crystal & space group & system & theory & remark & calculated band gap [eV] \\
\hline
MnAu4Ag & P4/mmm & (110) surface, 9.5 Å film & HSEsol & not the ground state & 0.00 \\
Co$_{5}$In$_{2}$Ni & No. 8 & - & HSE12s & - & 0.00 \\
MgCdZn2Te4 & Fmm2 & - & r2SCAN & - & 1.79 \\
OsK2RbO4 & I-4m2 & (100) surface plane, d_slab = 6.3 Å & LDA+SOC & doubtful: the gap is so narrow that the bands may be crossed or inverted & 0.11 \\